Simulation summary

La6IrTe2 (P31m) / DFT (PBEsol) / D(E) averaged from about 0.4 eV below to about 0.4 eV above EF 0.994 states/eV per atom
NaSO2Br (P2_1/m), neutral S-on-Br antisite, 30-atom cell, from the pure elements / HSE06 hybrid DFT (remark: doubtful: it includes the strain energy of another functional's geometry) / E_f 1.71 eV
(100) HfPd4In3 surface (I4/mmm), 4.6 Å film / HSE06 hybrid DFT / vacuum work function 4.49 eV
CrZn7Ir (Imm2) / MGGAC / D(E) averaged from about 0.4 eV below to about 0.4 eV above EF 0.353 states/eV per atom / spin polarization ratio near the Fermi energy 2.65 % / maximum atom-resolved spin moment 3.582 μB
Fe2Co5Ni5 (C2/m) / DFT (PBEsol) / formation energy from the elements -0.02 eV atom⁻¹
Rb2PdO2 (Immm) / HSE06 hybrid DFT / cell volume per atom 18.0 Å³/atom
(10-10) BaSn2Te3 surface (P-3m1), 15.9 Å film / optB88-vdW / valence band maximum below the vacuum level 4.64 eV
Hf2FeCu (P4/mmm) / DFT (PBEsol) / formation energy from the elements -0.22 eV atom⁻¹
bcc sodium / DFT (PBEsol) / a-axis length 4.171 Å / crystal density 1.052 g/cm^3 / average nearest-neighbor distance 3.612 Å / avg. distance from Na to its 8 NNs 3.612 Å; vs experimental value: a = 4.291 Å (bcc), density = 0.971 g/cm³ (cubic, 298 K)
Nb12Al3Sn (Pmmm), neutral Nb vacancy (site 3 of 5), 32-atom cell / OFR2 / D(E) averaged from about 0.4 eV below to about 0.4 eV above EF 1.125 states/eV per atom
Ge8S3SeTe4 (Cm), Sb replacing Ge (site 6 of 8), 12.5% Sb / optPBE-vdW / computed electronic gap between occupied and empty levels 0.000 eV
AgCuAl2Se4 (I-42m), (100) surface, 11.2 Å film / r2SCAN meta-GGA / conduction band minimum below the vacuum level 4.85 eV
Mn3Ni (I4/mmm) / r2SCAN meta-GGA (remark: doubtful) / D(E) averaged from about 0.4 eV below to about 0.4 eV above EF 0.629 states/eV per atom / spin polarization ratio near the Fermi energy -27.81 % / maximum atom-resolved spin moment 3.681 μB
(101) Sc2PdCu2 surface (P4/mbm), 12.3 Å film / HSEsol / computed energy band gap 0.00 eV
MoPd3Rh5 (Imm2) / revTPSS / computed energy band gap 0.00 eV
CuCNS (P63mc), Ge substituting for S, 1 in 8 / r2SCAN meta-GGA (remark: doubtful) / total spin moment per cell 0.499 μB / maximum atom-resolved spin moment 0.054 μB